Simulation summary

With r²SCAN, we obtain for a (100)-oriented slab of Zr2PdNi2 (slab thickness of about 10 Å, surface indexed in the ordered cell) an E_vac − EF of 3.73 eV.

With GGA-PBEsol, we obtain for the (100) surface of VPtGa (I4mm) (9.7 Å film) a surface formation energy of 2.20 J m⁻².

Calculations on Hg4Mg8TeS7Se4 (P3m1, no. 156) with HSE (remark: doubtful: it includes the strain energy of another functional's geometry) yield a mixing energy relative to HgMg2S2Se and HgMg2Te2Se in the P3m1 structure of 2.091 meV atom⁻¹.

With r²SCAN, we obtain for nickel replacing aluminum (site 1 of 3) in AgAl5 (P-3m1, no. 164) (1/20 substitution) (remark: doubtful) a DOS within ~0.4 eV of EF of 0.307 states/eV per atom.

Calculations on a (100)-oriented ordered In0.8Al0.2P0.2As0.8 surface (I-4m2, no. 119) (t_film = 4.2 Å) with r²SCAN yield a surface formation energy of 0.53 J m⁻².

Calculations on Ni7Li5 (Pmm2, no. 25) with WC yield a DOS within ~0.4 eV of EF of 1.028 states/eV per atom, a near-EF spin polarization of -34.59 % and a maximum local spin moment of 0.429 μB.

Calculations on boron replacing carbon (next to 4 Si) in Ta2TiSi2C5 (P3m1, no. 156) (1/15 substitution) with HSE yield a DOS within ~0.4 eV of EF of 0.185 states/eV per atom.

With optB88-vdW, we obtain for IrRh2Al3 (P4/mmm, no. 123) a DOS within ~0.4 eV of EF of 0.311 states/eV per atom.

With r²SCAN, we obtain for Nb2Ru (I4/mmm, no. 139) a DOS within ~0.2 eV of EF of 0.858 states/eV per atom and a mean Fermi velocity ⟨vF⟩ of 4.176 10⁵ m/s.

Calculations on Ta3NbN5 (Cm) with PBEsol+DMFT yield a calculated bandgap energy of 0.00 eV.

Calculations on WO3 (R-3c, no. 167) with EV93 yield an average electron effective mass of 0.30 m_0. Measurements on WO3 (P21/c) find an electron mass of 0.9 m_e (298 K, approximate value).

Calculations on a (11-20)-oriented Mn4GaC2As surface (P-6m2, no. 187) (t_film = 5.8 Å) with r²SCAN (remark: doubtful: it includes the strain energy of another functional's geometry) yield a surface formation energy of 1.59 J m⁻².